| Formula | System | Method | Remark | Log10 of the forward rate constant in s⁻¹ (200 °C) | Log10 of the forward rate constant in s⁻¹ (300 °C) | Log10 of the forward rate constant in s⁻¹ (400 °C) | Log10 of the backward rate constant in s⁻¹ (300 °C, per site at unit coverages) |
|---|---|---|---|---|---|---|---|
| surface decomposition of SiHBr2* to SiHBr* + Br* on the Si termination of Mo3Si(110) | - | harmonic transition-state theory on RPBE//rev-vdW-DF2 | - | 13.0 | 12.9 | 12.8 | 10.5 |
| reaction Mo(acac)* → Mo* + acac* on Mo(111) | acac: acetylacetonate | harmonic transition-state theory on RPBE//rev-vdW-DF2 | the barrier may be too low, as DFT didn't follow the whole path; an earlier saddle may be higher; the saddle is mainly another motion than the bond's breaking | 3.9 | 5.5 | 6.7 | 4.3 |